Calculations on the reaction Ni(iPr-amd)* → Ni* + iPr-amd* on Ni/Si-terminated NiSi(010) (axes b < a < c) (iPr-amd: N,N'-diisopropylacetamidinate) with optB88-vdW//rev-vdW-DF2 (remark: this method puts whole depositions too far uphill) yield a reaction energy (each species adsorbed separately) of -0.14 eV.
Calculations on the reaction OH* + MeOH → OMe* + H2O (surface group's replacement) on hydroxylated wurtzite ZnO(0001), with 5.6 bridging OH per nm² (1.08 nm² cell) with RPBE//r2SCAN+rVV10 (remark: not checked against measurements; the polar slab has an unscreened field; the product isn't quite the equation's) yield a reaction energy (from the separated reactants to the separated products) of 0.14 eV, a reaction energy (from the separated reactants to the adsorbed products, before desorption) of -0.61 eV and a desorption energy of the gaseous product of 0.75 eV.
With PBE0-D3(BJ) on r2SCAN+rVV10 geometries, we obtain for the reaction Si-H + NH3 → Si-NH2 + H2 of one molecule with one Si-H bond in hydrogenated amorphous silicon (a-Si:H) containing 10% hydrogen (H12Si108 supercell) (at one 1.5 Å bond picked as typical, with the attacked Si bonded to H at 1.50, Si at 2.35, Si at 2.36 and Si at 2.36 Å, and the leaving H to 1 Si) (remark: the same calculation in r2SCAN+rVV10 missed its lab check on reaction energies; a learned potential made the glass; some cells of the glass have a lower form) a reaction energy (from the free gas and the empty glass, with the by-product removed to the gas, negative if favourable) of 0.00 eV.
Calculations on the reaction Si-O + CH3OH → Si-OCH3 + H-O of one molecule with one Si-O bond in methyl-terminated OSG (SiCOH) with Me/Si ≈ 0.33 (Si30C10O55H30 cell) (at one 1.6 Å bond picked as typical, with the attacked Si bonded to 4 O, and the leaving O to 2 Si at an angle of 147° to the bond) with rev-vdW-DF2 on r2SCAN+rVV10 geometries (remark: the same calculation in r2SCAN+rVV10 missed its lab check on reaction energies; the glass is a bond-switching model) yield a reaction energy (from the free gas and the empty glass, negative if favourable) of 0.22 eV.
With r2SCAN+rVV10//rev-vdW-DF2, we obtain for the reaction Mo(C6H6)2* → Mo(cyclo[CCHCHCHCHCH])(C6H6)* + H* on Si-terminated Mo5Si3(110) (remark: this method puts whole depositions too far uphill) a reaction energy (each species adsorbed separately) of -2.07 eV.
Calculations on the reaction H* + H* → H2(g) (recombinative desorption) at two bonded surface atoms (Sc-H and N-H) on otherwise clean GaN(10-10) (1.32 nm² cell) with ωB97M-V//r2SCAN+rVV10 (remark: not checked against measurements) yield a reaction energy (to the separated products) of 1.09 eV, a reaction energy (to the adsorbed products, before desorption) of 0.83 eV and a desorption energy of the gaseous product of 0.26 eV.
Calculations on the reaction HfCp(NH)Cl2* → HfCpNCl2* + H* on Hf/N-terminated HfN(100) with r2SCAN+rVV10//rev-vdW-DF2 (remark: this method puts whole depositions too far uphill) yield a reaction energy (each species adsorbed separately) of 0.27 eV.
With optB88-vdW//rev-vdW-DF2, we obtain for the reaction H2O* + O* → 2 OH* on Al-terminated D023-ZrAl3(110) (remark: not checked against measurements) a reaction energy (each species adsorbed separately) of -0.86 eV.
With optB88-vdW//rev-vdW-DF2, we obtain for the reaction Rh(EtCp)(cod)* → Rh(cyclo[CCH2CH2CHCHCH2CH2CH])(EtCp)* + H* on Rh(100) (cod: 1,5-cyclooctadiene) (remark: this method puts whole depositions too far uphill; an adsorbed state has a lower form, perhaps behind a barrier; an adsorbate's ring lies on the surface, and has nearly left its metal) a reaction energy (each species adsorbed separately) of -2.00 eV.
Calculations on F elimination from adsorbed SiF3N(CH3)2 to adsorbed SiF2N(CH3)2 on Si-terminated ZrSi2(021) (lattice axes c < a < b) with r2SCAN+rVV10//rev-vdW-DF2 (remark: not checked against measurements) yield a reaction energy (each species adsorbed separately) of -0.80 eV.
With rev-vdW-DF2, we obtain for the reaction Ni(tmeda)Cl2* + O* → Ni(CH3N(CH3)CH2CHN(CH3)CH3)Cl2* + OH* on Ni(111) (tmeda: tetramethylethylenediamine) (remark: this method puts whole depositions too far uphill) a reaction energy (each species adsorbed separately) of -0.56 eV.
With HSE06-D3(BJ)//r2SCAN+rVV10, we obtain for the etch step Br(g) → Br (on its neighbour Si), with the surface's Si-Si parted (the first reaction of Br• near the Si-Si dimer bond of (*Si)2(*SiF)SiF) on Si(100)-(2×1), with one F on each dimer atom (1.18 nm² cell) (remark: not checked against measurements; the path was followed in a higher electronic state; without the halogen atom's spin-orbit coupling) a reaction energy (from the separated reactants to the product) of -1.24 eV.
With optB88-vdW//rev-vdW-DF2, we obtain for chlorine transfer to the surface (SiH3Cl* → SiH3* + Cl*) on tetragonal WSi2(112) with Si termination and an initial Si adatom density of 14.5 nm⁻² (1.24 nm² cell) (remark: not checked against measurements; the surface itself rearranges; the layer rearranges into a lower form than its reference; an adsorbed state may be short-lived; the search may have missed a lower arrangement of the layer) a reaction energy (each species adsorbed separately) of -1.70 eV.
Calculations on bond scission Si3H8* → SiH3SiHSiH3* + H* on Ru/Si-terminated CsCl-structure RuSi(110) bearing 6.2 coadsorbed CO per nm² (0.97 nm² cell) with r2SCAN+rVV10//rev-vdW-DF2 (remark: not checked against measurements; it may split as it lands; an adsorbed state may be short-lived) yield a reaction energy (each species adsorbed separately) of -0.23 eV.
With rev-vdW-DF2, we obtain for the reaction AlH(N(CH3)2)2* → Al(N(CH3)2)2* + H* on Al-terminated Ni2Al3(10-11) (remark: this method puts whole depositions too far uphill) a reaction energy (each species adsorbed separately) of 0.36 eV.
Calculations on the splitting of surface-bound SiBr3N(CH3)2 into surface-bound SiBr2N(CH3)2 and one bromine adatom on the silicon/titanium-terminated (131) face of C54 TiSi2 (a-axis shortest, c-axis longest) with rev-vdW-DF2 (remark: not checked against measurements; a bond is so stretched that an adsorbate may be little more than its pieces) yield a reaction energy (each species adsorbed separately) of -2.41 eV.
With optB88-vdW//rev-vdW-DF2, we obtain for the reaction CHCHCHCHCCH* → CHCHCCHCCH* + H* on Ir(100) (remark: not checked against measurements) a reaction energy (each species adsorbed separately) of -0.01 eV.
With r2SCAN+rVV10, we obtain for the reaction O-H* + (O)2HfCl2* → (O)3HfCl* + HCl (later ligand exchange; following O-H* + HfCl4 → O-HfCl3* + HCl and then O-H* + O-HfCl3* → (O)2HfCl2* + HCl; the grafted Hf is bonded to two O and one OH of the surface) on hydroxylated α-Al2O3(0001), with 15.3 bridging OH per nm² (1.37 nm² cell) (remark: not checked against measurements) a reaction energy (to the separated products, at the best site found) of 1.56 eV.
With optB88-vdW//rev-vdW-DF2, we obtain for the formation of COOH* and H* from HCOOH* on the Mo(110) slab with Cp preadsorbed at a surface density of 2.3 nm⁻² (1.75 nm² cell) (remark: not checked against measurements) a reaction energy (each species adsorbed separately) of -0.47 eV.
Calculations on the etch step O3(g) → O (on 1 S) + O2 (near the surface, with no covalent bond to it) (O3 breaking its O-O bond) on MoS2 monolayer (1.40 nm² cell) with RPBE//r2SCAN+rVV10 (remark: not checked against measurements; its electronic state is in doubt) yield a reaction energy (from the separated reactants to the product) of -1.70 eV.
With r2SCAN+rVV10//rev-vdW-DF2, we obtain for the elementary step SiCl(CH3)3* + * → SiCl(CH3)2* + CH3* on W(110) (remark: not checked against measurements) a reaction energy (each species adsorbed separately) of -1.56 eV.
Calculations on the reaction Sc(Me-amd)2* + H* → Sc(Me-amd)* + HMe-amd* on Sc/Si-terminated ScSi(010) (axes c < a < b) (HMe-amd: N,N'-dimethylacetamidine, Me-amd: N,N'-dimethylacetamidinate) with rev-vdW-DF2 (remark: this method puts whole depositions too far uphill) yield a reaction energy (each species adsorbed separately) of 2.55 eV.
Calculations on the etch step (*O)3SiF + SF4(g) → (*O)2SiF2 + *OSF3 (SF4 breaking the Si-O back bond) on a-SiO2 surface with OH coverage of 4.1 nm⁻² (at the Si that starts bonded to F at 1.58, O at 1.60, O at 1.61 and O at 1.63 Å, whose 1.60 Å bond breaks, 1.45 nm² cell) with HSE06-D3(BJ)//r2SCAN+rVV10 (remark: not checked against measurements; one patch of a glass that a learned potential made; one site of one small amorphous model; the reference surface relaxed to a lower form; the surface is metastable, as it has a lower form) yield a reaction energy (from the separated reactants to the product, at the best site found) of -1.61 eV.
Calculations on the elementary step CH2CH(CH2)NH* + * → CH2CH(CH2)N* + H* on NiAl(100) with Al termination with r2SCAN+rVV10//rev-vdW-DF2 (remark: not checked against measurements) yield a reaction energy (each species adsorbed separately) of 0.40 eV.
Calculations on the reaction Si-N + HBr → Si-Br + H-N of one molecule with one Si-N bond in H-containing amorphous SiBCN (8 at.% H, simulated as Si28B24N54C8H10) (at one 1.67 Å bond picked as typical, with the attacked Si bonded to 3 N and 1 C, and the leaving N to 3 Si at angles of 124° and 140° to the bond) with r2SCAN on r2SCAN+rVV10 geometries (remark: the same calculation in r2SCAN+rVV10 missed its lab check on reaction energies; the glass is a bond-switching model; other bonds change too; this glass's gap and easiest reactions may be those of defects; the attacked bond doesn't fully break) yield a reaction energy (from the free gas and the empty glass, negative if favourable) of 5.39 eV.
With RPBE//r2SCAN+rVV10, we obtain for the etch step *ReO3 + *Cl → ReO3Cl(g) (the Re is an adatom, and takes Cl from the terrace) on Re(0001) with 5.7×10¹⁴ cm⁻² Cl adsorbed on the terrace (1.05 nm² cell) (remark: not checked against measurements) a reaction energy (to the separated products) of 1.64 eV, a reaction energy (to the adsorbed products, before desorption) of 0.69 eV, a desorption energy of the gaseous product of 0.95 eV, a reaction energy (to the adsorbed product in its lowest form found) of 0.33 eV and a desorption energy of the gaseous product (from its lowest adsorbed form found) of 1.30 eV.
Calculations on the surface reaction Si2H6_ad → SiH3SiH2_ad + H_ad on Si-terminated TaSi2(10-12) in the presence of 6.5 coadsorbed I per nm² (1.53 nm² cell) with RPBE//rev-vdW-DF2 (remark: not checked against measurements; the surface itself rearranges; an adsorbed state may be short-lived; the search may have missed a lower arrangement of the layer) yield a reaction energy (each species adsorbed separately) of 1.71 eV.
With r2SCAN on r2SCAN+rVV10 geometries, we obtain for the reaction Ge-Ge + H2 → Ge-H + H-Ge of one molecule with one Ge-Ge bond in GeSe in the amorphous state (at one 2.72 Å bond picked as typical, with the attacked Ge bonded to 2 Se and 1 Ge, and the leaving Ge to 2 Se and 2 Ge at angles of 114°, 115° and 127° to the bond) (remark: the same calculation in r2SCAN+rVV10 missed its lab check on reaction energies; a learned potential made the glass) a reaction energy (from the free gas and the empty glass, negative if favourable) of 0.61 eV.
Calculations on Al(CH3CH(CH2)CH3)3* + CuI* → Al(CH3CH(CH2)CH3)3I* + Cu* over the η2-CuAl(001) surface terminated by Al and Cu (cell axes b < c < a) with rev-vdW-DF2 (remark: this method puts whole depositions too far uphill; a pose with a barely broken bond is lower) yield a reaction energy (each species adsorbed separately) of 0.63 eV.
Calculations on the reaction Si-N + H2 → Si-H + H-N of one molecule with one Si-N bond in Si4O5N2 in the amorphous state (at one 1.71 Å bond picked as typical, with the attacked Si bonded to 1 O and 3 N, and the leaving N to 3 Si at angles of 113° and 119° to the bond) with r2SCAN on r2SCAN+rVV10 geometries (remark: the same calculation in r2SCAN+rVV10 missed its lab check on reaction energies; a learned potential made the glass; the attacked bond doesn't fully break) yield a reaction energy (from the free gas and the empty glass, negative if favourable) of 2.01 eV.
Calculations on CH3F(ads) → CH3(ads) + F(ads) on Ti5Si3(0001) with mixed Si/Ti termination with optB88-vdW//rev-vdW-DF2 (remark: not checked against measurements; the program warned about an electronic state) yield a reaction energy (each species adsorbed separately) of -3.84 eV.
With HSE06-D3(BJ)//r2SCAN+rVV10, we obtain for the ligand transfer F* + NbCl5 → Cl* + NbFCl4, which hands Cl to a top Al atom (originally bonded to 5 F) on α-AlF3(01-12), 5c site (1.92 nm² cell) (remark: not checked against measurements; the ligand ends on another atom) a reaction energy (from the most strongly bound state found to the separated products) of 2.07 eV.